DFT results

According to r2SCAN+D3(BJ)-ATM, Hf$_4$MgN$_5$ [I4/m] (remark: doubtful: it includes the strain energy of another functional's geometry) has a formation energy of -1.88 eV per atom.
According to DFT (PBEsol), As$_2$In$_2$ORb$_2$ [C2/m] has a theoretical smallest direct gap of 0.785 eV.